DFT results

Crystal; Symmetry; System; Functional; Remark; Computed maximum gap around the Fermi energy [eV]; Computed energy gap between occupied and unoccupied states [eV]; net magnetic moment of the simulation cell (spin only) [μB]; max. atomic spin moment ms [μB]
monoclinic LaYTl2S4; P2/m; neutral La-on-Tl antisite defect (La_Tl) (site 1 of 2), calculated in a cell of 32 atoms; DD-r2SCANH; doubtful: the moment doesn't fit the electron count, so bands are partly filled on this k-mesh; 1.941; 0.000; 1; 0.331